First-principles data

compound & symmetry & method & computed smallest direct gap [eV] \\
\hline
rhombohedral SrLa2SnO6 & R3 & DD-PBE0 & 6.002 \\